{"formula": "bare (0001) face of ruthenium", "case": "reaction Ru(dmpd)2 → C14H21Ru* + H* (by C-H scission; Ru(dmpd)2 = bis(2,4-dimethylpentadienyl)ruthenium) at a full inhibitor layer of (dimethylamino)trimethylsilane (bound by SiMe3(NMe2) → SiC5H14N* + ½ H2; 1.9 per nm²), 1.57 nm² supercell", "xc": "optB88-vdW//r²SCAN+rVV10", "remark": "not checked against measurements; the inhibitors move aside, over an unknown barrier", "adsorbed-product state energy with respect to the isolated reactants [eV]": 0.02}
{"formula": "gaseous GaMe2Cl⁺", "case": "doublet, cation of: chlorodimethylgallium", "xc": "ωB97X-D3(BJ)", "energy of zero-point vibrations [eV]": 1.946}
{"formula": "missing oxygen atom in a low-density amorphous InGaZnO4 network of 5.24 g/cm³", "xc": "r2SCAN meta-GGA", "remark": "a learned potential made the glass; not checked against measurements", "site-to-site standard deviation of the minimum single-hop vacancy migration barrier, q = +2 [eV]": 0.30}
{"formula": "amorphous indium gallium zinc oxide with an atomic ratio of In:Ga:Zn = 1:1:2", "case": "Zn atom (bonded to 4 O; 3.95 Å from the defect) at an O vacancy holding one H (charge -1; as H on metal; the missing O was bonded to 2 Ga and 1 Zn; nearest metals Ga at 1.6 Å, Zn at 2.0 Å, In at 3.0 Å, Zn at 3.2 Å and Zn at 3.4 Å)", "xc": "HSE06 on r²SCAN geometries", "remark": "such values missed their lab check; a learned potential made the glass; it may ionize in a larger cell; metals trap two of the electrons, and in HSE06 such forms are almost never as stable as charge +1; includes a lasting rearrangement of the glass", "electric quadrupole interaction constant C_Q(⁶⁷Zn) [MHz]": -16.3}
{"formula": "gaseous AlBr2", "case": "name: aluminium dibromide", "xc": "ωB97X-D3(BJ)", "energy of zero-point vibrations [eV]": 0.058}
{"formula": "amorphous indium gallium zinc oxide with an atomic ratio of In:Ga:Zn = 3:1:2", "case": "Zn atom (neighbours O at 1.94, 1.96, 2.11 and 2.18 Å; H at 1.78 Å; nearest metal Ga at 3.00 Å; 1.77 Å from the defect) at an O vacancy holding one H (charge +1; as H on metal; the missing O was bonded to 2 In, 1 Ga and 1 Zn; nearest metals Zn at 1.8 Å, In at 2.0 Å, In at 2.1 Å, Ga at 2.8 Å and Ga at 3.5 Å)", "xc": "LAK on r²SCAN geometries", "remark": "such values missed their lab check; a learned potential made the glass", "electric quadrupole interaction constant C_Q(⁶⁷Zn) [MHz]": -19.4, "asymmetry parameter η of the electric field gradient tensor": 0.53}
{"formula": "breakdown of SiCl(CH3)2 already adsorbed on iridium (111) into SiClCH3* and CH3*", "xc": "RPBE//rev-vdW-DF2", "remark": "not checked against measurements", "reaction energy relative to isolated adsorbed species, without coadsorbate interactions [eV]": -0.24}
{"formula": "reaction of adsorbed Al(N(CH3)2)3 with adsorbed RhCl(PF3)2 to give adsorbed Al(N(CH3)2)3Cl and Rh(PF3)2 on the Al/Rh-terminated (110) surface of RhAl", "xc": "RPBE//rev-vdW-DF2", "remark": "this method puts whole depositions too far uphill", "reaction energy relative to isolated adsorbed species, without coadsorbate interactions [eV]": -0.21}
{"formula": "(2,4-dimethylpentadienyl)(ethylcyclopentadienyl)ruthenium adsorbed on amorphous SiO2 with 4.1 OH per nm²", "case": "molecular adsorption, coverage 0.69 nm⁻²", "xc": "r²SCAN+rVV10", "remark": "one small patch, and a learned potential made the glass; the surface is metastable, as it has a lower form", "net charge of the adsorbed species by Bader partitioning [e]": 0.11, "E_vac(after adsorption) − E_vac(before adsorption) [eV]": -0.44}
{"formula": "3C polytype of SiC (F-43m) with tin substituting for 3.12% of the silicon at a dopant density of 1.5×10²¹ cm⁻³", "case": "periodic dopants in the neutral charge state, lattice vectors of the r2SCAN-relaxed undoped host, spin-orbit effects omitted", "xc": "LAK on r²SCAN geometries", "remark": "not checked against measurements", "VBM shift upon doping, with host-core alignment [eV]": 0.030, "spectral weight retained by the valence band edge [%]": 93, "Sn character of the VBM [%]": 3.5, "EC(doped) − EC(undoped) with the host cores aligned [eV]": 0.005, "CBM spectral weight [%]": 98, "Sn contribution to the conduction band minimum [%]": 4.3}
{"formula": "clean Si(100)-p(2×2) surface with asymmetric dimers", "case": "C atom (in C4H10AlO; bonded to H, O and 2 C) of reacted AlMe2(OiPr) (split into C4H10AlO (on Si) and CH3 (on Si)), adsorption density 0.85 nm⁻²", "xc": "PBEsol ΔSCF on r²SCAN+rVV10 geometries", "remark": "not checked against measurements; other products may be lower; less sure, as electrons probably drifted into a level that the hole pulls down", "chemical shift of the C 1s binding energy against C with H, O and 2 C neighbours in a free dimethylaluminium isopropoxide (DMAI) molecule [eV]": 0.19}
{"formula": "antipolar Pbca phase of Hf0.5Zr0.5O2 with Mg substituted on 3.12% of the cation sites and 1.56% of the O sites vacant for charge compensation", "case": "polar-phase (001) in-plane lattice, ε∥ = 0%, this phase in its lowest-energy epitaxial orientation, single quasirandom Zr16Hf15MgO63 supercell", "xc": "HSE06 on r²SCAN+rVV10 geometries", "remark": "not checked against measurements", "calculated bandgap energy (counting any defect levels) [eV]": 5.42}
{"formula": "gas-phase dissociative electron attachment e⁻ + CNMe → CN⁻ + CH3", "case": "parent molecule: methyl isocyanide", "xc": "ωB97M-V//ωB97X-D3(BJ)", "remark": "not checked against measurements", "thermochemical threshold Eth(0 K) [eV]": 0.38}
{"formula": "unsupported 8-cation-layer (111) slab cleaved from ferroelectric o-ZrO2 (Pca21)", "case": "c-axis polarization, per 46 Å² cell: 1 extra F⁻ on the positive side, 1 F in place of O on the negative side", "xc": "r²SCAN+rVV10", "remark": "not checked against measurements", "effective CN in cation plane 1, counted from the surface toward which the polarization points": 5.9, "effective CN in cation plane 2, counted from the surface toward which the polarization points": 6.7, "effective CN in cation plane 3, counted from the surface toward which the polarization points": 6.8, "effective CN in cation plane 4, counted from the surface toward which the polarization points": 6.8, "effective CN in cation plane 5, counted from the surface toward which the polarization points": 6.8, "effective CN in cation plane 6, counted from the surface toward which the polarization points": 6.8}
{"formula": "gas-phase negative ion formation via e⁻ + NbCl2 → NbCl⁻ + Cl", "xc": "PBE0-D3(BJ)//ωB97X-D3(BJ)", "remark": "not checked against measurements; a ground state's spin is unsure", "thermochemical threshold Eth(0 K) [eV]": 3.84}
{"formula": "WF6(ads) on bare α-phase MoO3(010)", "case": "molecular adsorption, coverage 0.77 nm⁻²", "xc": "RPBE-D3//r²SCAN+rVV10", "remark": "not checked against measurements", "ΔE_ads (negative means binding) [eV]": -0.29}